fluorinated monoclinic HfO2(-111), with 18.3 F per nm², surface Hf atom (bonded to 4 F and 4 O; 2.3 Å below the adsorbate-free surface's top heavy atom) beside intact adsorbed HF, coverage 0.76 per nm² | HSE06 ΔSCF on r²SCAN+rVV10 geometries (remark: its lab check passed, but had no case like this; the surface is metastable, as it has a lower form; its calibration, in a metal, may not carry over; a bond of the surface opens; less sure for a transition metal in a compound) | Hf 4f7/2 binding energy (referenced to the vacuum level of the adsorbate-free surface, calibrated to one measured line): 25.17 eV